interstitial H near the Si3N4/Al0.25Ga0.75N interfaces on both polar faces, in amorphous Si3N4, 5.4 Å from interface 2 with N-face Al0.25Ga0.75N(000-1), bonded to 1 N in charge state +1 and to 1 Si in charge state -1 / HISS (remark: one site in one model; a metastable level in HSE06; includes a wider rearrangement of the stack; not converged with the cell's size; the same calculation in HSE06 missed its lab check) / thermodynamic charge transition level ε(0/-1) referenced to the Al0.25Ga0.75N valence band maximum: 2.63 eV
N dangling bond (backed by three Al) near the interface of Al2O3 on Al0.25Ga0.75N(0001), in the Al0.25Ga0.75N, 1.3 Å away from interface 2 with Al2O3, nitrogen face (000-1) / HISS (remark: one site in one model; the same calculation in HSE06 failed its lab check on Si and SiC) / thermodynamic charge transition level ε(+1/0) referenced to the Al0.25Ga0.75N valence band maximum: 1.19 eV / thermodynamic charge transition level ε(0/-1) referenced to the Al0.25Ga0.75N valence band maximum: 1.97 eV
Ga dangling bond (backed by three N) with added H near the interface of SiO2 on the polar faces of Al0.25Ga0.75N, site in Al0.25Ga0.75N, distance to interface 1 = 0.5 Å, Al0.25Ga0.75N(0001) metal face next to SiO2 / HISS (remark: one site in one model; a lower structure may be missing; the passivant doesn't stay bonded at the defect; the defect moves or rebonds away from this site; the same calculation in HSE06 missed its lab check) / thermodynamic charge transition level ε(+2/0) referenced to the Al0.25Ga0.75N valence band maximum: 2.38 eV
N vacancy near the interface of pseudomorphic Al0.25Ga0.75N on GaN(0001), d = 6.0 Å into Al0.25Ga0.75N from interface 1, (0001) Ga-face of GaN abutting Al0.25Ga0.75N, NN: 1 Al + 3 Ga / HSE06 (remark: one site in one model; one charge is only metastable; this method missed its lab check) / thermodynamic charge transition level ε(0/-1) referenced to the Al0.25Ga0.75N valence band maximum: 3.58 eV / distance below the Al0.25Ga0.75N CBM of the Fermi level at which charge states 0 and -1 have equal formation energy: 0.14 eV